formula  case  method  remark  result
(1̄11)-oriented monoclinic HfO₂ after surface hydroxylation (2.3 × 10¹⁴ terminal and 2.3 × 10¹⁴ bridging OH groups/cm²)  O atom (bonded to Ru; one of 2 alike) of intact adsorbed RuO4, adsorbed at an areal density of 0.76/nm²  PBEsol ΔSCF on r²SCAN+rVV10 geometries  its lab check passed, but had no case like this; less sure, as electrons probably drifted into a level that the hole pulls down  core-level O 1s binding energy (from the vacuum level of the adsorbate-free surface, calibrated to one measured line) 536.23 eV; core-level O 1s binding-energy shift (relative to the substrate's own line) 0.88 eV
amorphous Al₂O₃ with 7.2 F atoms/nm²  surface O atom (bonded to 3 Al; 3.7 Å below the adsorbate-free surface's top heavy atom) beside intact adsorbed AlMe3, adsorbed at an areal density of 0.90/nm²  r²SCAN ΔSCF on r²SCAN+rVV10 geometries  its lab check passed, but had no case like this; one small patch, and a learned potential made the glass; the surface is metastable, as it has a lower form; partly dissociated, with a bond stretched by over 18%; at best metastable, as a reacted form is lower; a bond of the surface opens  core-level O 1s binding energy (from the vacuum level of the adsorbate-free surface, calibrated to one measured line) 537.47 eV; core-level O 1s binding-energy shift (relative to the substrate's own line) -0.25 eV; initial-state part of the O 1s shift (relative to the substrate's own line) -0.36 eV; final-state (screening) part of the O 1s shift (relative to the substrate's own line) 0.11 eV
hydroxylated α-cristobalite SiO₂(101) (single silanols, 4.9 OH/nm²)  surface O atom (bonded to Si, and to Si of the adsorbate; level with the adsorbate-free surface's top heavy atom) beside the adsorbed product of the step O-Si(SiCl3)Cl2* + NH3 → O-Si(SiCl3)Cl(NH2)* + HCl (earlier: Si2Cl6 binds at O-H and loses Cl as HCl; SiCl3 = trichlorosilyl), adsorbed at an areal density of 0.61/nm²  HSE06 ΔSCF on r²SCAN+rVV10 geometries  its lab check passed, but had no case like this; the product may have lower forms  core-level O 1s binding energy (from the vacuum level of the adsorbate-free surface, calibrated to one measured line) 538.05 eV; core-level O 1s binding-energy shift (relative to the substrate's own line) 0.10 eV